Relaxed structures from a DFT study of Mo on In's site next to interstitial O in In2O3 (Ia-3); on the In site with 6 O at a mean 2.19 Å

They can include metastable forms, forms that only their symmetry keeps from distorting, and reference structures, such as a clean host or a free molecule. Many lattices were held, and may come from another functional. Learned potentials proposed many of the starting structures, and made any amorphous part.

A supercell with the defect (63 In, 1 Mo and 97 O atoms, net moment 1 μB), relaxed in HSE06:
161
Lattice="0 -10.157 -10.157 0 -10.157 10.157 -10.157 0 10.157" pbc="T T T"
In -2.174 -10.127 -7.617
O -0.971 -11.572 -6.426
O -1.404 -8.797 -6.059
In -2.565 -12.355 -5.101
O -1.452 -13.895 -4.144
O -3.661 -8.816 -4.111
O -4.112 -11.581 -3.738
O -1.352 -11.13 -3.668
O -0.963 -6.504 -3.742
In -0.009 -12.686 -2.881
In -2.213 -15.224 -2.558
In -2.189 -5.078 -2.552
In -2.884 -10.155 -2.546
In -5.086 -12.692 -2.187
In 0.001 -7.623 -2.195
O -3.754 -14.266 -1.423
O -1.015 -13.807 -1.376
O -6.426 -11.12 -1.417
O -1.345 -9.187 -1.421
O -0.965 -3.657 -1.357
O -4.111 -8.731 -1.344
O -1.433 -16.582 -0.987
O -3.67 -11.491 -0.974
O -1.43 -6.419 -0.969
In -5.095 -15.226 0.01
In -0.071 -15.25 -0.033
In -2.574 -13.038 -0.006
In -7.621 -12.345 0.005
In -10.147 -10.149 -0.003
In -5.085 -10.145 0.002
In -2.542 -7.959 0
In -0.009 -5.073 0.005
In -2.521 -2.864 -0.024
O -3.663 -16.561 0.97
O -1.434 -11.492 0.952
O -6.498 -8.799 0.978
O -3.697 -6.418 0.976
O -1.415 -1.315 0.968
O -0.904 -18.826 1.331
O -4.144 -13.798 1.346
O -6.054 -11.562 1.347
O -0.963 -8.742 1.339
O -4.056 -3.647 1.308
O -1.417 -14.267 1.401
O -8.813 -11.12 1.42
O -3.731 -9.181 1.42
O -1.341 -4.098 1.423
O -6.487 -6.073 1.51
In -0.051 -12.701 2.148
In -5.078 -7.628 2.22
In -0.001 -2.531 2.195
In -2.911 -15.231 2.546
In -7.274 -10.152 2.546
In -2.193 -10.157 2.533
In -2.891 -5.075 2.538
In -5.072 -2.494 2.783
In -5.092 -12.692 2.89
In -10.119 -7.574 2.883
O -3.718 -0.954 3.648
O -4.121 -16.657 3.743
O -1.35 -16.197 3.654
O -6.432 -14.264 3.673
O -9.192 -13.813 3.738
O -0.96 -11.602 3.724
O -3.729 -11.128 3.653
O -8.807 -9.178 3.658
O -6.044 -8.741 3.749
O -4.083 -6.518 3.745
O -1.346 -6.049 3.651
O -8.703 -6.391 4.023
O -6.717 -4.574 3.984
O -3.671 -13.893 4.114
O -6.504 -11.503 4.11
O -1.405 -8.827 4.104
O -3.774 -3.726 4.074
In -10.128 -5.106 5.048
In -2.54 -17.432 5.075
In -5.089 -15.234 5.091
In -7.625 -13.041 5.086
In -2.536 -12.361 5.07
In -5.08 -10.167 5.086
In -10.155 -10.148 5.079
In -7.619 -7.94 5.07
In -2.527 -7.295 5.08
In -5.07 -5.14 5.13
In -0.005 -5.078 5.074
In -7.596 -2.938 5.107
In -5.079 -0.024 5.072
O -1.395 -13.902 6.016
O -8.745 -11.504 6.047
O -6.505 -16.588 6.069
O -3.649 -8.827 6.051
O -6.506 -6.48 6.126
O -6.061 -13.816 6.425
O -4.095 -11.591 6.411
O -9.18 -8.733 6.42
O -0.97 -6.501 6.418
O -6.42 -19.357 6.492
O -3.736 -16.209 6.5
O -8.833 -14.269 6.507
O -1.328 -11.134 6.483
O -6.421 -9.219 6.505
O -3.728 -6.079 6.514
O -8.821 -4.128 6.481
O -6.028 -3.678 6.458
In -5.08 -17.775 7.279
In -5.093 -7.644 7.291
In -7.289 -15.233 7.626
In -7.958 -10.178 7.63
In -2.86 -10.162 7.604
In -7.272 -5.089 7.631
In -10.154 -17.785 7.945
In -5.076 -12.69 7.958
O -8.829 -16.226 8.741
O -3.731 -14.258 8.72
O -6.413 -11.143 8.748
O -1.333 -9.181 8.735
O -8.825 -6.041 8.739
O -6.054 -16.653 8.846
O -9.17 -11.596 8.826
O -4.077 -8.714 8.804
O -6.048 -6.498 8.839
O -9.187 -1.418 8.8
O -8.728 -18.965 9.191
O -6.498 -13.906 9.169
O -3.633 -11.483 9.162
O -8.735 -8.811 9.187
O -6.518 -3.729 9.194
In -10.139 -10.169 10.147
In -5.054 -10.087 10.114
In -7.621 -17.423 10.163
In -5.088 -15.208 10.168
In -7.55 -12.39 10.247
In -2.526 -7.943 10.167
In -7.628 -7.252 10.162
O -8.905 -13.935 11.046
O -6.493 -8.745 11.122
O -8.744 -3.725 11.13
O -5.935 -11.361 11.489
O -9.196 -6.489 11.505
O -9.06 -16.467 11.59
O -8.791 -11.156 11.582
O -3.689 -9.141 11.577
O -6.429 -6.02 11.597
O -6.818 -13.648 12.023
In -5.081 -7.605 12.35
Mo -7.845 -15.012 12.581
In -7.255 -10.143 12.68
In -7.969 -5.069 12.703
In -10.153 -7.621 13.037
O -9.136 -13.885 13.742
O -8.8 -9.195 13.806
O -6.043 -8.76 13.896
O -6.474 -11.604 14.245
O -8.737 -6.43 14.27
In -10.139 -10.179 15.216
In -7.613 -7.969 15.235
O -8.719 -11.527 16.185
O -9.183 -8.757 16.573
In -10.152 -12.704 17.415
In -7.961 -10.166 17.769
